Simulation summary

With PET-OMat-S (machine-learned potential), we obtain for Ni4PdAlGa2 intermetallic (space group P4/mmm, no. 123) a mixing enthalpy with respect to P4/mmm Ni4PdAl3 and P4/mmm Ni4PdGa3 of -5.205 meV/atom.